r2SCAN meta-GGA predicts that intermetallic NiRu4Al5 (P4/mmm, no. 123) has a G of 113 GPa, an elastic modulus (E) of 288 GPa, a Poisson ratio of 0.27, a ρ of 7.64 g/cm3, an inverse volume compressibility of 210 GPa and a universal anisotropy index A^U of 0.17.
As measured, ZnB2O4 (phase not stated) has a density of 4.2 g/cm³ (single crystal). r2SCAN meta-GGA predicts that ZnB2O4 (C2/c, no. 15) has a G of 68.7 GPa, an elastic modulus (E) of 176 GPa, a Poisson ratio of 0.28, a ρ of 4.47 g/cm3, an inverse volume compressibility of 102 GPa and a universal anisotropy index A^U of 5.2.
r2SCAN meta-GGA gives EuLiP4O12 (C2/c, no. 15) a G of 32.2 GPa, an elastic modulus (E) of 81.2 GPa, a Poisson ratio of 0.26, a ρ of 3.49 g/cm3, an inverse volume compressibility of 55.0 GPa and a universal anisotropy index A^U of 1.2.
r2SCAN meta-GGA gives intermetallic ZrAgAu2 (Pmmn, no. 59) a G of 41.5 GPa, an elastic modulus (E) of 114 GPa, a Poisson ratio of 0.37, a ρ of 13.5 g/cm3, an inverse volume compressibility of 144 GPa and a universal anisotropy index A^U of 0.90.